First-principles data

r²SCAN gives a Cd₂Tl₃I₇(0 1 0) slab in Pbam, orthorhombic (22.1 Å slab) a CBM depth below vacuum of 3.66 eV. r²SCAN gives VIr2TeSe5 in Cm a heat of formation of -0.47 eV atom⁻¹. TASK predicts that a SnPb₃MgS₅(112̄0) slab in R3m, rhombohedral (6.1 Å slab) has a CBM depth below vacuum of 3.11 eV. r2SCAN+rVV10 predicts that a neutral In monovacancy (next to 1 In and 3 Se) in GaInSe₂ in P6̄m2, hexagonal (48-atom supercell) (remark: doubtful) has a computed largest energy gap near the Fermi level of 0.319 eV.